According to DFT (r2SCAN), the carbon-oxygen complex with each atom occupying its own nickel vacancy in an off-centre position in NiSi (Pnma, orthorhombic) (MnP-type, 96-site supercell, r = 2.54 Å (lattice-site spacing 2.65 Å), sharing 1 host neighbour(s), Si neighbours: 4 for C, 3 for O) has a shortest O-Si interatomic distance of 1.77 Å and an O off-site displacement of 1.45 Å.